tetragonal CoCuAl (space group P4/nmm, #129) | r²SCAN | net magnetic moment 0.5 μB/atom
tetragonal Li$_2$ZnGeSe$_4$ (space group I$\bar{4}$2m, #121) | HSE | computed smallest direct gap 2.290 eV; vs experimental value: Li2ZnGeSe4 (monoclinic, Pc): band gap 1.86 eV
tetragonal SrAuPtSi$_2$ (space group I$\bar{4}$m2, #119), constrained to the SrAuCuSi$_2$ lattice | HSE12s+SOC | density of states within about 0.2 eV of the Fermi level 0.382 states/eV per atom
hexagonal SrPdSb (space group P$\bar{6}$m2, #187), uniaxial [1$\bar{1}$00] strain of +3% | r²SCAN | mean transverse strain -0.965 %
trigonal SrMn$_2$Bi$_2$ (space group P$\bar{3}$m1, #164), constrained to the CaMn$_2$Bi$_2$ lattice | LDA | density of states within about 0.2 eV of the Fermi level 1.284 states/eV per atom | spin polarisation near the Fermi level -52.22 % | largest spin moment on one atom 3.860 μB
RbPF6 (space group C2/m) | GGA-PBEsol | lowest optical phonon at the zone centre (negative if imaginary) 34.17 cm⁻¹
rhombohedral AgNaSn$_2$I$_6$ (space group R3, #146) | GGA-PBEsol | mean electron effective mass 0.44 m_e
tetragonal CoSi$_2$ (space group I4/mcm, #140), pressure: 3 GPa | LDA | density of states within about 0.2 eV of the Fermi level 0.336 states/eV per atom